DFT results

At the MACE-MPA-0 (machine-learned potential) level, CuZnHgBSe4 [C2] (remark: doubtful: the cell and its end members may not have kept one structure) shows an energy relative to the composition-weighted average of CuHg2BSe4 and CuZn2BSe4 in their I-4 forms of -7.936 meV/atom.